tetragonal Mn2RhPb in I-4m2 by PBEsol -> formation energy per atom 0.21 eV per atom
orthorhombic Au3AsSe4 in Pmn21 by r2SCAN -> formation energy per atom 0.04 eV per atom
monoclinic CoNiAs4 in P2/m by r2SCAN -> formation energy per atom -0.28 eV per atom
tetragonal LaMn2P2 in I4/mmm by r2SCAN -> formation energy per atom -1.05 eV per atom